Simulation summary

HSE06+D3 gives CsCeCdSe3 [Cmcm, #63] an energy of formation of -1.62 eV per atom.